First-principles data

FeN2Sr (P21/c, monoclinic) by DFT (PBEsol) → ΔE_f -0.62 eV atom⁻¹
Al2CuNi (R3m, rhombohedral) by EAM (force field) (remark: doubtful: it relaxed to a cell whose proportions differ from the given one's by over 8%; without LO-TO splitting) → maximum zone-center phonon frequency (no LO-TO splitting) 299 cm-1
B2Ca3IrNi6 (C2/m, monoclinic), gallium at the boron position, 1 in 6 by vdW-DF-cx → near-Fermi-level density of states (DOS, window half-width ≈ 0.4 eV) 0.573 states/eV per atom
Mn2Te3 (P63/mcm), (10-11) surface, 8.1 Å film by DFT (LDA) → magnetic moment 1.29 μB per atom
Zr5CN4 (Immm), (010) surface, 4.6 Å film by AM05 → vacuum work function 1.95 eV
Al2Ru (I4/mmm, tetragonal), titanium at the aluminum position, 1 in 18 by DFT (r2SCAN) → ΔE_sub 0.60 eV
CaCd2Cs2O4 (C2/m, monoclinic), fluorine at the oxygen position (6-fold site), 1 in 12 by BEEF-vdW → theoretical largest eigenvalue gap in the neighborhood of the Fermi level 1.271 eV, theoretical energy of the lowest unoccupied state relative to the highest occupied state 0.000 eV
Ba3HfO9Ti2 (Amm2, orthorhombic), nitrogen at the oxygen position (next to 2 Ti), 5.56% N by DFT (r2SCAN) → theoretical largest eigenvalue gap in the neighborhood of the Fermi level 1.072 eV, theoretical energy of the lowest unoccupied state relative to the highest occupied state 0.395 eV
Ca2NSrZn (P4/mmm, tetragonal), neutral native nitrogen interstitial, 30-atom cell, from the pure elements by BEEF-vdW (remark: doubtful: it includes the strain energy of another functional's geometry) → formation energy E_f -1.15 eV
Zn4SeTeS2 (Cm) by DFT (LDA) → cell volume per atom 21.3 Å^3/atom
Rb2AgNbS4 (Fddd), (010) surface, 10.1 Å film by rev-vdW-DF2 → E_vac − E_CBM 3.60 eV
SeSiY2(10-10) slab (R-3m, rhombohedral), 7.0 Å film by DFT (r2SCAN) → near-Fermi-level density of states (DOS, window half-width ≈ 0.2 eV) 0.574 states/eV per atom
MgAg2Zn (Fm-3m), Au substituting for Mg, 1 in 8 by PBEsol+SOC → near-Fermi-level density of states (DOS, window half-width ≈ 0.4 eV) 0.280 states/eV per atom
Ti2TaNb3 (P-1), (010) surface, 10.7 Å film by r2SCAN+D3(BJ)-ATM → specific surface energy 2.63 J/m2
ordered BeSe0.5Te0.5(110) slab (I-42d, tetragonal), 11.4 Å film by DFT (PBEsol) → valence band maximum below the vacuum level 5.58 eV
zinc orthostannate (Zn2SnO4) (Cmmm, orthorhombic), sulfur at the oxygen position (3-fold site), 1 in 16 by hybrid DFT (HSE06) → theoretical largest eigenvalue gap in the neighborhood of the Fermi level 1.830 eV, theoretical energy of the lowest unoccupied state relative to the highest occupied state 1.830 eV
AgO2Sr (P4/mmm, tetragonal) by DFT (PBEsol) → near-Fermi-level density of states (DOS, window half-width ≈ 0.4 eV) 0.162 states/eV per atom
Ge2LaMn6Sn4(10-11) slab (P6/mmm, hexagonal), 4.1 Å film by DFT (PBEsol) → vacuum work function 4.49 eV
CaMnF5 (C2/c), Bi substituting for Ca, 1 in 4 by r2SCAN+rVV10 (remark: not the ground state) → net spin magnetic moment per cell 17 Bohr magnetons, largest single-site spin moment (m_max) 3.680 Bohr magnetons
Ge3Nb4Ti(100) slab (I4/mcm, tetragonal), 10.1 Å film by hybrid DFT (HSE06) → vacuum work function 4.32 eV
La2Pd6Al, (10-10) film, about 10 Å thick (on the ordered crystal's own axes), with Lu for the outermost La by mBEEF → vacuum work function 3.75 eV
AuLa2Rh2(100) slab (P4/mbm, tetragonal), 11.1 Å film by N12 → near-Fermi-level density of states (DOS, window half-width ≈ 0.2 eV) 0.510 states/eV per atom
AuHf4Ir (P4/mmm, tetragonal) by DFT (LDA) → near-Fermi-level density of states (DOS, window half-width ≈ 0.2 eV) 0.533 states/eV per atom
Br2Cl2MgRb2(100) slab (I4/mmm, tetragonal), 7.5 Å film by hybrid DFT (HSE06) → nearest-neighbor distance averaged over all atoms 2.801 angstrom, film thickness measured between the outermost atomic centers 5.302 angstrom, separation of the closest pair of atoms 2.431 angstrom
Ge2NiZr (P4/nmm, tetragonal), hafnium at the zirconium position, 1 in 8 by DFT (r2SCAN) → near-Fermi-level density of states (DOS, window half-width ≈ 0.4 eV) 0.618 states/eV per atom
TaCrAlC (P63mc), (10-10) surface, 5.1 Å film by r2SCAN+SOC → magnetic moment 0.61 μB per atom
LiZr3 (I4/mmm), neutral Li vacancy, 32-atom cell, Zr-rich by vdW-DF2 (remark: doubtful: it includes the strain energy of another functional's geometry) → formation energy E_f 1.91 eV
chalcopyrite AGSe (I-42d, tetragonal), cadmium at the silver position, 1 in 8 by AM05 (remark: doubtful: it includes the strain energy of another functional's geometry) → ΔE_sub 0.16 eV
RhNi3Al4 (P4/mmm), Co substituting for Ni (site 1 of 2), 1 in 12 by DFT (r2SCAN) → near-Fermi-level density of states (DOS, window half-width ≈ 0.4 eV) 0.474 states/eV per atom
Al2TiV (I4/mmm, tetragonal) by r2SCAN+D3(BJ)-ATM → near-Fermi-level density of states (DOS, window half-width ≈ 0.2 eV) 0.605 states/eV per atom, ⟨v_F⟩ 3.779 10⁵ m/s
CGeSi2(100) slab (C2, monoclinic), 12.0 Å film by DFT (LDA) (remark: doubtful: it includes the strain energy of another functional's geometry) → specific surface energy 1.35 J/m2
Al6Y (P4/nbm, tetragonal), neutral yttrium-on-aluminum antisite (5-fold site), 28-atom cell, Al-rich by DFT (PBEsol) → formation energy E_f 0.87 eV